DFT results

- amorphous InGaZnO4 cooled from the melt at 270 K/ps, O atom (bonded to 1 In, 1 Ga and 1 Zn; 3.13 Å from the defect) at an O vacancy (charge +2; the missing O was bonded to 2 Ga and 1 Zn; nearest metals Ga at 2.1 Å, Ga at 2.7 Å, Zn at 2.7 Å, Ga at 3.4 Å and Zn at 3.9 Å): r²SCAN (remark: not checked against measurements; a learned potential made the glass; without the cell's charged background, about 0.2 eV higher per unit of positive charge; with the core hole its sign may differ) O 1s binding energy shift without final-state effects, relative to the O average in the defect-free film -0.13 eV, initial-state contribution to the O 1s binding energy shift, referenced to the same atom with no defect present -0.19 eV